Computed values

1. ZrN (zirconium(III) nitride) [Fm-3m], unsupported 0.4-nm-thick nanosheet with (111) faces, made, 3-atomic-layer slab, Zr termination on both surfaces, 300 K, current ∥ [10-1]: RPBE on rescaled r2SCAN geometries (remark: not checked against measurements) Sharvin conductance per width GSh/W at a Fermi-level offset of -0.2 eV 6.27 G₀/nm, Sharvin conductance per width GSh/W at a Fermi-level offset of -0.1 eV 5.58 G₀/nm, Sharvin conductance per width GSh/W at a Fermi-level offset of +0.1 eV 5.68 G₀/nm, Sharvin conductance per width GSh/W at a Fermi-level offset of +0.2 eV 6.43 G₀/nm
2. gas-phase dissociative ionization e⁻ + CrO2HEt → Cr(O)HEt + O⁺ + 2 e⁻: B2GP-PLYP-D3(BJ)//ωB97X-D3(BJ) (remark: not checked against measurements; the double hybrid and the other functionals disagree; spin-contaminated) thermochemical threshold Eth(0 K) 20.39 eV
3. bare TiN(100) slab, reaction Ru(PhEt)(Et-chd) → Ru(PhEt)* + Et-chd* (Ru(PhEt)(Et-chd) = (1-ethyl-1,4-cyclohexadiene)(ethylbenzene)ruthenium) at a full inhibitor layer of bis(dimethylamino)dimethylsilane (bound by SiMe2(NMe2)2 → SiC4H12N* + C2H6N*; 1.1 per nm²), less one molecule per cell,, surface cell area 1.78 nm², p = 10 Pa: transition-state theory on rev-vdW-DF2//r2SCAN+rVV10 (remark: not checked against measurements; from a constrained structure, not a true saddle; its electronic state is in doubt; with estimated vibrations) Arrhenius activation energy of the surface reaction starting from the adsorbed state at 250 °C 0.77 eV, base-10 logarithm of the unimolecular rate constant from the adsorbed state in s⁻¹ at 250 °C 5.6, log10 of the rate constant of the reverse reaction in s⁻¹ at 250 °C -2.7, log10 of the reactive sticking coefficient at 250 °C -3.4
4. gas-phase reaction Ti(allyl)Cl3 → TiCl3 + allyl: a collision-limit estimate on ωB97M(2)//PBE0-D3(BJ) (remark: not checked against measurements) log10 of an upper bound on the high-pressure rate constant in s⁻¹ at 200 °C -1.9, log10 of an upper bound on the high-pressure rate constant in s⁻¹ at 300 °C 1.7, log10 of an upper bound on the high-pressure rate constant in s⁻¹ at 400 °C 4.2
5. the reaction Ti(CH3NCH2)(N(CH3)2)Cl2* → Ti(N(CH3)2)Cl2* + CH3NCH2* on Al-terminated Al3Ti(110): optB88-vdW//rev-vdW-DF2 (remark: the same calculation in rev-vdW-DF2 missed its lab check) energy barrier for the surface reaction from the adsorbed initial state 0.39 eV
6. isolated system of one neutral magnesium atom and one neutral lutetium atom, lowest electronic state found, relative to the separated-atom limit: scalar-relativistic MP2 (remark: not checked against measurements) potential energy of interaction with the atoms 0.25 Å apart 8130.2 eV, potential energy of interaction with the atoms 0.3 Å apart 5179.6 eV, potential energy of interaction with the atoms 0.35 Å apart 3427.1 eV, potential energy of interaction with the atoms 0.4 Å apart 2366.0 eV, potential energy of interaction with the atoms 0.45 Å apart 1687.5 eV, potential energy of interaction with the atoms 0.5 Å apart 1226.6 eV
7. CH2NC* + O* -> CHNC* + OH* on Ru (0001): rev-vdW-DF2 (remark: not checked against measurements) ΔE_rxn (species adsorbed separately) 0.61 eV
8. gaseous SiOF2, name: difluorooxosilicon: r2SCAN-D4//ωB97X-D3(BJ) (remark: not checked against measurements) EA_vert 0.60 eV, electron affinity E(optimized neutral) − E(optimized anion) 1.68 eV, vertical electron detachment energy of the anion 2.85 eV
9. P-site-doped InP (F-43m) with 7.3×10²⁰ S atoms per cm³ (3.7% of that sublattice), periodic dopant array, charge state q = 0, cell fixed to the undoped r2SCAN+rVV10 lattice, no SOC: LAK on r2SCAN geometries (remark: not checked against measurements) calculated Eg (undoped host) 1.599 eV
10. w-AlN(0001) parallel-plate capacitor (IrAl(110) plates, shorted, V = 0), 8-cation-plane slab, IrAl in the CsCl structure epitaxially strained to the slab, atomically abrupt contacts, no domain walls: PBEsol on r2SCAN+rVV10 geometries (remark: the same calculation in HSE06 missed its lab check; the electrode is strained by up to 5.8%; sensitive to the k-mesh) EC − EF at the interface that the polarisation points away from 2.57 eV, electron injection barrier at the electrode to which the polarization points 2.58 eV, Φp (P pointing away from the interface) 1.65 eV, EF − EV at the interface that the polarisation points towards 1.64 eV
11. cleavage of the B–O bond in the [B(OH)3-OH]⁻ anion by aqueous HF, dissociative reaction path, 1 M etchant, 3 added explicit waters: ωB97M-V/C-PCM//B3LYP-D4 (remark: this method missed its lab check) relative Gibbs energy of the pre-reactive complex (25 °C, separated reactants as zero) -11.2 kJ mol⁻¹, Gibbs energy of the first transition state relative to the separated reactants (B-O breaks, 25 °C) -9.5 kJ/mol, Gibbs free energy of the intermediate (bond cleaved, nothing in its place) relative to the separated reactants at 25 °C -45.8 kJ mol⁻¹, ΔG‡(TS2) with respect to the separated reactants for B–F bond formation at 25 °C -14.7 kJ mol⁻¹, ΔG(separated reactants → product complex) at 25 °C -45.5 kJ mol⁻¹
12. amorphous In-Ga-Zn oxide (In:Ga:Zn = 1:2:1), O atom (bonded to 1 In, 2 Ga and 1 Zn; 2.83 Å from the defect) at an O vacancy holding two H (charge +2; as one H on metal and a hydroxyl; the missing O was bonded to 1 In, 2 Ga and 1 Zn; nearest metals Ga at 1.7 Å, Ga at 2.2 Å, In at 2.4 Å, Zn at 2.5 Å and Zn at 3.6 Å): r²SCAN (remark: not checked against measurements; a learned potential made the glass; without the cell's charged background, about 0.2 eV higher per unit of positive charge; with the core hole its sign may differ) O 1s BE shift (initial state only) vs. mean O BE of the defect-free film 0.17 eV, initial-state contribution to the O 1s binding energy shift, referenced to the same atom with no defect present -0.25 eV
13. rutile TiO2 with 1 Ti replaced by Ba and 1 oxygen vacancy in a supercell of 12 formula units, lowest-energy configuration found, relaxed to zero stress, space group P1, ideal rutile axes with a ≤ b, single domain at 0 K and constant strain: r2SCAN+rVV10 with PBEsol's Born charges and ε∞ (remark: this method missed its lab check; the rutile cell is probably only metastable; the rutile cell is partly reconstructed; the rutile cell can't hold a distortion that may lower it; the cell is polar, so this may be a frozen ferroelectric's response; undoped rutile TiO2 comes out much too soft) ΔD/(ε0 ΔE) along c between E = ±1 MV/cm 125, induced polarization P_ind at E = 1 MV/cm (along c, stiffer polarity) 9.61 μC cm⁻², stored energy density at 1 MV/cm along c (stiffer field polarity) 4.94 J/cm³, P(1 MV/cm) − P(0) along c in the softer sense 12.29 μC cm⁻², electrostatic energy density stored under a field of 1 MV/cm applied in the softer sense of the c axis 7.49 J/cm³
14. a-GaZnO (Ga:Zn = 5:1), Ga atom (bonded to 4 O at 1.85 to 1.97 Å) (the higher in coupling of 2 such), no defects, quench #2: r2SCAN with semicore states (remark: such values missed their lab check; a learned potential made the glass) ⁷¹Ga quadrupole coupling C_Q (eQV_zz/h) 24.6 MHz
15. a-InZnO (In:Zn = 1:3), O atom (bonded to 2 In and 2 Zn at 1.99 to 2.46 Å), no defects, quench #2: r²SCAN (remark: such values missed their lab check; a learned potential made the glass) NQCC C_Q for ¹⁷O 1.64 MHz, asymmetry ηQ of the quadrupole coupling tensor 0.78
16. CH3CH(CH2)CH3 ligand loss from adsorbed Al(CH3CH(CH2)CH3)(acac) giving surface-bound Al(acac) and CH3CH(CH2)CH3 species on CoAl(110) (Al/Co-terminated), acac: acetylacetonate: harmonic transition-state theory on rev-vdW-DF2 (remark: this method missed its lab check on barriers; the program warned about an electronic state; an earlier saddle may be higher) lg(k_fwd/s⁻¹) at 200 °C 7.5, lg(k_fwd/s⁻¹) at 300 °C 8.8, lg(k_fwd/s⁻¹) at 400 °C 9.7